First-principles data

| Formula | Space group | Case | Functional | Remark | Result |
|---|---|---|---|---|---|
| CN4Si2 | Aea2 | Al-for-C substitution | r2SCAN with HSE06 band edges | the host's gap may be too narrow; this method missed its lab check | transition level above valence band (+1/0) 1.33 eV; transition level below conduction band (+1/0) 4.44 eV; transition level above valence band (0/-1) 2.37 eV; transition level below conduction band (0/-1) 3.41 eV |
| amorphous 5:1:6 indium-gallium-zinc oxide | - | 11 non-hydroxyl O atoms (those within 4 Å of the defect) at interstitial H (charge +1; as a hydroxyl; nearest metals Zn at 2.2 Å, Zn at 2.3 Å, Zn at 2.4 Å, In at 2.8 Å and In at 2.9 Å) | r2SCAN | not checked against measurements; a learned potential made the glass; without the cell's charged background, about 0.2 eV higher per unit of positive charge | mean initial-state O 1s binding-energy shift (relative to the same atoms without the defect) 0.21 eV |
| beta-N4Si3 | P63/m | H interstitial defect, charge 0, spin 1/2, about C3h symmetry, nucleus: N with 3 Si at 1.74 Å, 2.8 Å from the atom with the most spin, mean of 6 alike | HSE06 | this charge is never the stable one | isotropic ¹⁴N hyperfine coupling a 0.20 MHz; axial ¹⁴N hyperfine coupling b (A∥ = a + 2b) 0.65 MHz; quadrupole coupling eQVzz/h of ¹⁴N -2.36 MHz; field-gradient asymmetry η 0.07; net spin on the atom (in its Voronoi cell) 0.008 electrons; net p spin on the atom (in its PAW sphere) 0.006 electrons |
| P on the W site at the (103)[010] symmetric tilt grain boundary in C11b WSi2 | - | 1.00 nm² per solute atom | RPBE | not checked against measurements | segregation energy from a substitutional site in bulk WSi2 (negative if bound) (most stable site) -1.43 eV |
| HfO2 | Pca21 | Ca interstitial defect, at the lowest point of the migration energy curve | HSE06 | depends on the cell's size; a rival form or path lies close; not checked against measurements | relaxation volume (charge +2, Fermi level at the valence band top) 20.6 Å³; relaxation volume (charge +2, Fermi level at the conduction band bottom) 23.5 Å³ |
| Cs adatom on free-standing 1H-MoS2 monolayer with a MoS_6 vacancy, one Mo removed with all six nearest S | - | relaxed adsorbed position, 74 atoms per periodic cell of the sheet | HSE06+rVV10 on r2SCAN+rVV10 geometries | - | highest filled level relative to the vacuum (on the atom's side) -5.26 eV; lowest empty level relative to the vacuum (on the atom's side) -4.52 eV |
| gas-phase dissociation C2HF5⁻ (much stretched) → CHF2CF2 + F⁻ | - | parent molecule: pentafluoroethane | ωB97M-V//ωB97X-D3(BJ) | not checked against measurements; the ion is at best metastable | dissociation energy at 0 K 1.24 eV |
| electron-impact ion-pair formation from gas-phase Ru(CO)2(N2) producing Ru(CO)(N2)⁻ and CO⁺ | - | - | B2GP-PLYP-D3(BJ)//ωB97X-D3(BJ) | not checked against measurements | thermochemical threshold energy at 0 K 14.53 eV |
| amorphous Ta2O5 film surface with an areal OH density of 4.7/nm² | - | reaction C6H6N* + H2 → aniline + H* at a full inhibitor layer of aniline (bound by aniline + OH* → C6H6N* + H2O; 3.9 per nm²), 1.27 nm² periodic slab model | r2SCAN+rVV10 | one patch of a glass that a learned potential made; the slab has a lower form | length of the new H-Ta bond in the product 1.94 Å |
| H-elimination step cyclo[C(CHCH)CHCHCHCH]* → cyclo[C(CHC)CHCHCHCH]* + H* on an Ir(111) slab | - | - | rev-vdW-DF2 | - | C-H distance in the transition state (breaking bond) 1.54 Å; magnitude of the transition state's imaginary frequency (rigid slab) 866 cm-1; net Bader charge on the adsorbate in the transition state -0.43 e; zero-point correction to the forward barrier -0.15 eV |
| clean (110) surface of tungsten | - | Cl atom (in Cl3Mo; bonded to Mo, and to 2 W of the surface) of the adsorbed product of the step MoCl4* → MoCl3* + Cl* (earlier: MoCl5 dissociates at its bond to Cl), at a coverage of 0.88/nm² | r2SCAN ΔSCF on r2SCAN+rVV10 geometries | its lab check passed, but had no case like this; the product may have lower forms | core-level Cl 2p3/2 binding energy (from the Fermi level, calibrated to one measured line) 198.87 eV |
| Mo | Im-3m | step along [1-10] on the (110) surface, unreconstructed, one layer high, from the vicinal (7 7 -2) surface with terraces 10.9 Å wide, for the Mo atom with 7 neighbours within 3.25 Å | PBEsol | - | outward displacement from the bulk site (normal to the vicinal surface) -0.21 Å; mean change in its bond lengths from the bulk -4.1 %; centre of its occupied d states (relative to the Fermi level) -2.06 eV |